DFT results

Ga2GeN4Zn (#121), temperature: 300, grain: 20 by Boltzmann equation in r2SCAN -> isotropic average of the lattice thermal conductivity tensor at room temperature (Boltzmann transport, r2SCAN meta-GGA) 88.43 W/(m·K), minimum over directions of the lattice thermal conductivity κl at room temperature from r2SCAN Boltzmann transport 86.79 W/(m·K), κph anisotropy ratio (max/min, 300 K, r2SCAN-BTE) 1.06, r2SCAN Boltzmann-equation mean phonon linewidth relative to frequency at room temperature 0.39 %, Wigner coherence term as a fraction of the total lattice thermal conductivity at room temperature (r2SCAN, Boltzmann transport) 0.20 %, average lattice thermal conductivity at room temperature for a grain size of 20 nm (r2SCAN) 11.1 W/(m·K)